formula; symmetry; system; method; remark; result
ordered Al0.5In0.5F2; C2/c; -; GGA-PBEsol; doubtful; directional harmonic mean hole mass ⟨1/m_h*⟩⁻¹ 1.530 m0
Zn2Cu; P4/nmm; (001) biaxial strain, ε = -3.6%; PET-OMat-S (machine-learned potential); without LO-TO splitting; top zone-centre optical mode 208 cm-1
SrZnPdGe2; I-4m2; at the lattice parameters of SrMgPdGe2; GGA-PBEsol; -; "density of states within about 0.2 eV of the Fermi energy 0.383 states/eV per atom; isotropically averaged Drude plasma energy 4.663 eV; ω_p (basal plane) 4.611 eV; c-axis Drude plasma frequency 4.764 eV; orientation-averaged ρλ product 16.32 10⁻¹⁶ Ω m²; (ρλ)_ab 16.91 10⁻¹⁶ Ω m²"
HgBe2S2Se; R3m; -; r²SCAN; -; m_e* 0.19 m0